First-principles data

- ScZr2InN (No. 123), neutral zirconium vacancy, simulation box of 30 atoms: HSE density of electronic states g(E) within roughly 0.4 eV on either side of the Fermi level 0.428 states/eV per atom
- HfCo4Ge6 (No. 121): GGA-PBEsol density of electronic states g(E) within roughly 0.4 eV on either side of the Fermi level 0.524 states/eV per atom
- Sr2IrO4 (I4/mmm): GGA-PBEsol density of electronic states g(E) within roughly 0.4 eV on either side of the Fermi level 0.437 states/eV per atom
- gold, hafnium on a lattice site, site fraction 1/27: HSE density of electronic states g(E) within roughly 0.4 eV on either side of the Fermi level 0.294 states/eV per atom
- Pt3Cu5 (No. 65): HSE density of electronic states g(E) within roughly 0.4 eV on either side of the Fermi level 0.361 states/eV per atom
- VW3CN3 (No. 156), neutral interstitial nitrogen, simulation box of 32 atoms: HSE density of electronic states g(E) within roughly 0.4 eV on either side of the Fermi level 0.234 states/eV per atom
- La4Pt (I4/m), neutral La vacancy, 25-atom cell: HSEsol density of electronic states g(E) within roughly 0.4 eV on either side of the Fermi level 1.014 states/eV per atom
- ScPt2Ga7 (I4/mmm), neutral Ga vacancy (4-fold site), 30-atom cell: GGA-PBEsol density of electronic states g(E) within roughly 0.4 eV on either side of the Fermi level 0.337 states/eV per atom
- Pt5Cu4 (P1), neutral Pt vacancy (site 5 of 5), 36-atom cell: MS0 density of electronic states g(E) within roughly 0.4 eV on either side of the Fermi level 0.839 states/eV per atom
- MgAu14Al (No. 123), neutral gold vacancy (site 5 of 5), simulation box of 32 atoms: GGA-PBEsol density of electronic states g(E) within roughly 0.4 eV on either side of the Fermi level 0.321 states/eV per atom
- ZrTi3NbN5 (No. 160): GGA-PBEsol density of electronic states g(E) within roughly 0.4 eV on either side of the Fermi level 0.402 states/eV per atom
- OsO2Cl2, 2D form: DFT-LDA density of electronic states g(E) within roughly 0.4 eV on either side of the Fermi level 0.722 states/eV per atom
- Au4AgGa (No. 10): r²SCAN density of electronic states g(E) within roughly 0.4 eV on either side of the Fermi level 0.284 states/eV per atom
- SrAl6 (No. 123): rSCAN density of electronic states g(E) within roughly 0.4 eV on either side of the Fermi level 0.286 states/eV per atom
- Ru2Ni3PtAl6 (No. 123), aluminum-site germanium (site 1 of 3), 16.7% Ge doping: r2SCAN-L density of electronic states g(E) within roughly 0.4 eV on either side of the Fermi level 0.428 states/eV per atom
- Ru3NiAl4 (No. 47): GGA-PBEsol density of electronic states g(E) within roughly 0.4 eV on either side of the Fermi level 0.555 states/eV per atom
- Zr6NO (No. 155): r²SCAN density of electronic states g(E) within roughly 0.4 eV on either side of the Fermi level 0.655 states/eV per atom
- Ge3Si7C2 (Cm): r²SCAN density of electronic states g(E) within roughly 0.4 eV on either side of the Fermi level 0.051 states/eV per atom
- Pd2Si (P-62m), Mn substituting for Si (site 1 of 2), 16.7% Mn: r²SCAN density of electronic states g(E) within roughly 0.4 eV on either side of the Fermi level 0.305 states/eV per atom, spin polarisation near the Fermi level 3.85 %, total spin magnetic moment of the cell 4.781 Bohr magnetons, maximum site-projected spin moment 4.253 Bohr magnetons
- Ta8Nb2C5 (No. 2), neutral tantalum on the niobium site, simulation box of 30 atoms: BEEF-vdW density of electronic states g(E) within roughly 0.4 eV on either side of the Fermi level 0.302 states/eV per atom
- AgCu2I4 (No. 82), neutral silver on the copper site (site 2 of 2), simulation box of 35 atoms: GGA-PBEsol density of electronic states g(E) within roughly 0.4 eV on either side of the Fermi level 0.673 states/eV per atom
- Mo2GeSi3 (No. 99), germanium-site lead, site fraction 1/4: vdW-DF3-opt2 density of electronic states g(E) within roughly 0.4 eV on either side of the Fermi level 0.175 states/eV per atom
- Hf3IrAu2Al3 (P31m): DFT-LDA density of electronic states g(E) within roughly 0.4 eV on either side of the Fermi level 0.545 states/eV per atom
- HfIr4Al3 (P4/mmm): r2SCAN+SOC density of electronic states g(E) within roughly 0.4 eV on either side of the Fermi level 0.269 states/eV per atom
- PtPd3Ga4 (No. 146), gallium-site aluminum (next to 6 Ga, 6 Pd and 1 Pt), site fraction 1/16: r2SCAN+SOC density of electronic states g(E) within roughly 0.4 eV on either side of the Fermi level 0.248 states/eV per atom
- cubic Laves phase NbCr2, chromium-site germanium, site fraction 1/16: GGA-PBEsol density of electronic states g(E) within roughly 0.4 eV on either side of the Fermi level 0.991 states/eV per atom
- Ti2NbMn3 (P4/mmm), neutral Mn vacancy (next to 8 Ti), 24-atom cell: r²SCAN (remark: doubtful) density of electronic states g(E) within roughly 0.4 eV on either side of the Fermi level 0.805 states/eV per atom, spin polarisation near the Fermi level -54.24 %, total spin magnetic moment of the cell 4.808 Bohr magnetons, maximum site-projected spin moment 3.098 Bohr magnetons
- MnPd7 (No. 225), neutral palladium vacancy (next to 12 Pd), simulation box of 32 atoms: HSE (remark: not the ground state) density of electronic states g(E) within roughly 0.4 eV on either side of the Fermi level 0.475 states/eV per atom, spin polarisation near the Fermi level -63.86 %, maximum site-projected spin moment 4.512 Bohr magnetons
- HfWO4 (No. 129): r²SCAN density of electronic states g(E) within roughly 0.4 eV on either side of the Fermi level 0.685 states/eV per atom
- FePt4Ni4 (No. 139), neutral iron on the nickel site, simulation box of 27 atoms: GGA-PBEsol density of electronic states g(E) within roughly 0.4 eV on either side of the Fermi level 1.018 states/eV per atom, spin polarisation near the Fermi level -26.27 %, total spin magnetic moment of the cell 23.07 Bohr magnetons, maximum site-projected spin moment 3.010 Bohr magnetons
- SrAu3Ag2 (No. 191), neutral gold vacancy, simulation box of 36 atoms: r²SCAN density of electronic states g(E) within roughly 0.4 eV on either side of the Fermi level 0.349 states/eV per atom
- La5As4Sb (No. 71): BEEF-vdW density of electronic states g(E) within roughly 0.4 eV on either side of the Fermi level 0.169 states/eV per atom